First-principles data

1. LuTiO₃Cl [C2/m], at 300 K: r²SCAN lattice thermal conductivity along the a axis 3.6 W/m-K, lattice thermal conductivity along the b axis 5.7 W/m-K, lattice thermal conductivity along [001] 2.4 W/m-K
2. 1T-TiTe2 [P-3m1]: r²SCAN+rVV10 (remark: without LO-TO splitting) highest-frequency Γ mode without LO–TO splitting 270 1/cm
3. Ho₂Mo₂C₃ [C2/m]: r²SCAN with spin–orbit coupling (remark: The undoped crystal's own electrons and holes change the coefficient by 10 μV/K or more up to 10²¹ per cm³ at 300 K, up to 10²¹ at 600 K and up to 10²¹ at 900 K, and the second set's often at heavier doping and lower temperature too. Those values, of which some even have their sign reversed, hang on the overlap, and on giving electrons and holes the same relaxation time. r2SCAN can close a real gap) thermopower S at room temperature (undoped, direction of third-highest electrical conductivity) -25 μV/K, thermopower S at 600 K (undoped, direction of third-highest electrical conductivity) -36 μV/K, thermopower S at 900 K (undoped, direction of third-highest electrical conductivity) -39 μV/K
4. hcp ruthenium metal [P6₃/mmc], at 600 K: r²SCAN median mean free path (MFP) of heat-conducting phonons 27 nm, median speed of heat-carrying phonons 2.6 km s⁻¹, median relaxation time τ of the heat carriers 9.2 ps
5. YBiTe₃ [P2₁/m], at 600 K: r²SCAN+rVV10 median mean free path (MFP) of heat-conducting phonons 20 nm, median speed of heat-carrying phonons 1.4 km s⁻¹, median relaxation time τ of the heat carriers 15 ps
6. HgZnTe₂ [Pmn2₁], at 300 K: r²SCAN+rVV10 third-order anharmonic force in classically sampled thermal configurations as a percent of the harmonic force 25, % of heat-carrying phonon scattering from 4ph processes 34, percentage of lattice thermal conductivity from wave-like tunnelling 8
7. AgCu₂RuF₈ [P1̄]: r²SCAN average self-force constant of Ag 82 N/m, average self-force constant of Cu 175 N/m, average self-force constant of Ru 539 N/m, average self-force constant of F 113 N/m
8. ScHfTaO₆ [P4₂nm]: r²SCAN maximum phonon frequency 836 1/cm, mean phonon frequency 365 1/cm, first-moment Debye temperature 699 K, largest phonon band gap 31 1/cm, zero-point energy correction 67.8 meV/atom, specific heat at constant volume at 298 K 0.340 J/g·K
9. AsSeI [P21/c], at 600 K: r²SCAN+rVV10 lattice thermal conductivity along the b axis 0.93 W/m-K
10. Mg5FeO6 [C2/m]: r²SCAN+U (remark: has imaginary modes; without LO-TO splitting) highest-frequency Γ mode without LO–TO splitting 576 1/cm
11. Nb₇B₄C₄ [Immm]: r²SCAN (1/ρ)(dρ/dT) at room temperature 0.42 % per K, 77 K resistivity 2.9 μΩ·cm, lowest 8 nm nanowire resistivity among the three axes at room temperature 37 μΩ·cm, 300 K current-weighted mean free path of conduction electrons 9.6 nm, Drude momentum relaxation time at room temperature 12 fs, Wiedemann–Franz estimate of κe at room temperature 26 W/m-K
12. CaSbF₅ [P2₁/c]: r²SCAN specific heat at constant volume at 298 K 0.594 J/g·K
13. MnP-type PtGe [Pnma]: r²SCAN compliance coefficient S11 (0 K) 7.32 1/TPa, compliance coefficient S22 (0 K) 7.67 1/TPa, compliance coefficient S33 (0 K) 6.94 1/TPa, compliance coefficient S12 (0 K) -3.17 1/TPa, compliance coefficient S13 (0 K) -2.30 1/TPa, compliance coefficient S23 (0 K) -2.30 1/TPa
14. Ag2GeTe3 [Cmc21], electrons: HSE06 with spin–orbit coupling thermoelectric power at 600 K and a carrier density of 1e+18 cm⁻³ -388 μV/K, thermoelectric power at 600 K and a carrier density of 1e+19 cm⁻³ -250 μV/K, thermoelectric power at 600 K and a carrier density of 1e+20 cm⁻³ -169 μV/K, thermoelectric power at 600 K and a carrier density of 1e+21 cm⁻³ -71 μV/K
15. CaYAgSe3 [P21/m]: r²SCAN Ag rms displacement from equilibrium along a, ⟨u_a²⟩^(1/2), at 298 K 0.159 Å, u_rms(Ag) along b at 298 K 0.125 Å, rms vibrational amplitude of silver in the c direction at 298 K 0.125 Å, Ca rms displacement from equilibrium along a, ⟨u_a²⟩^(1/2), at 298 K 0.113 Å, u_rms(Ca) along b at 298 K 0.106 Å, rms vibrational amplitude of calcium in the c direction at 298 K 0.145 Å
16. YCuSeS [P3m1]: r²SCAN (remark: signs depend on the cell's orientation) r33 Pockels coefficient 3.40 pm/V, r22 Pockels coefficient -1.03 pm/V, r51 Pockels coefficient -0.35 pm/V, r13 Pockels coefficient 0.08 pm/V
17. Cd₅SeS₄ [R3m], holes: HSE06 with spin–orbit coupling thermoelectric power at 600 K and a carrier density of 1e+18 cm⁻³ 512 μV/K, thermoelectric power at 600 K and a carrier density of 1e+19 cm⁻³ 316 μV/K, thermoelectric power at 600 K and a carrier density of 1e+20 cm⁻³ 141 μV/K, thermoelectric power at 600 K and a carrier density of 1e+21 cm⁻³ 53 μV/K
18. ZnInGaTe₄ [I4̄]: r²SCAN+rVV10 (remark: without LO-TO splitting) highest-frequency Γ mode without LO–TO splitting 211 1/cm
19. Al₂SiSe [I4̄2d]: r²SCAN largest longitudinal piezoelectric stress constant 0.23 C/m2, max. longitudinal piezo coefficient d 2.5 pC/N, largest shear component of the piezoelectric strain tensor 4.7 pC/N, abs(dh) 0.0 pC/N, maximum longitudinal g coefficient 24.1 mV m/N, maximum k_t² 0.4 %
20. strontium dodecahydro-closo-dodecaborate (SrB₁₂H₁₂) [P31c]: r²SCAN powder d_eff 1.89 pm/V, largest nonlinear optical coefficient d with fundamental and second harmonic polarised in the same direction 3.51 pm/V, Miller's delta 0.256 pm/V
21. B2 LuCd: r²SCAN room-temperature resistivity 15 μΩ·cm
22. SrBiO₃ [R3]: r²SCAN rms vibrational amplitude of strontium along a single axis at T = 0 K 0.041 Å, rms vibrational amplitude of bismuth along a single axis at T = 0 K 0.030 Å, rms vibrational amplitude of oxygen along a single axis at T = 0 K 0.063 Å
23. PbC12N4H10Cl2 [P-1]: r²SCAN+rVV10 (remark: without LO-TO splitting) highest-frequency Γ mode without LO–TO splitting 3191 1/cm
24. half-Heusler ZrPdSn, negative charge carriers (e⁻): HSE06 with spin–orbit coupling thermoelectric power at 900 K and a carrier density of 1e+18 cm⁻³ -174 μV/K, thermoelectric power at 900 K and a carrier density of 1e+19 cm⁻³ -378 μV/K, thermoelectric power at 900 K and a carrier density of 1e+20 cm⁻³ -276 μV/K, thermoelectric power at 900 K and a carrier density of 1e+21 cm⁻³ -109 μV/K
25. LiEuO₂ [Pnma]: r²SCAN vibrational Helmholtz free energy at 50 K 56 meV/atom, vibrational Helmholtz free energy at 100 K 54 meV/atom, vibrational Helmholtz free energy at 200 K 44 meV/atom, vibrational Helmholtz free energy at 298 K 25 meV/atom, vibrational Helmholtz free energy at 600 K -71 meV/atom, vibrational Helmholtz free energy at 1000 K -255 meV/atom
26. calcium zinc phosphate (CaZn₂(PO₄)₂) [P1̄]: r²SCAN specific heat at constant volume at 298 K 0.610 J/g·K
27. KPrTe₂ [R3̄m]: r²SCAN+rVV10 maximum phonon frequency 168 1/cm, highest zone-centre LO frequency 168 1/cm, mean phonon frequency 98 1/cm, first-moment Debye temperature 188 K, largest phonon band gap 0 1/cm, zero-point energy correction 18.3 meV/atom
28. NpOCl₄ [I4/m]: r²SCAN+rVV10 maximum phonon frequency 691 1/cm, highest zone-centre LO frequency 691 1/cm, mean phonon frequency 186 1/cm, first-moment Debye temperature 357 K, largest phonon band gap 59 1/cm, zero-point energy correction 34.6 meV/atom
29. NaHSO4·H2O [Cc]: r²SCAN spontaneous polarization 21.0 μC/cm², barrier height for polarisation switching, upper bound 48.5 meV/atom, polar well depth ΔE per atom (upper bound) 27.7 meV/atom, total-energy difference E(nonpolar reference) − E(polar) 27.7 meV/atom
30. TbAgSe₂ [I4₁md], negative charge carriers (e⁻): HSE06 peak thermoelectric power factor per relaxation time at room temperature 11 ×10¹⁰ W/(m K² s), peak thermoelectric power factor per relaxation time at 600 K 33 ×10¹⁰ W/(m K² s), peak thermoelectric power factor per relaxation time at 900 K 57 ×10¹⁰ W/(m K² s)
31. Nb₃S₄ [P6₃/m]: r²SCAN electrical resistivity along the a axis at room temperature 1000 μΩ·cm, resistivity parallel to c at room temperature 170 μΩ·cm
32. phe-beryllium phosphorus nitride: r²SCAN rms vibrational amplitude of beryllium along a single axis at T = 298 K 0.066 Å, rms vibrational amplitude of phosphorus along a single axis at T = 298 K 0.047 Å, rms vibrational amplitude of nitrogen along a single axis at T = 298 K 0.059 Å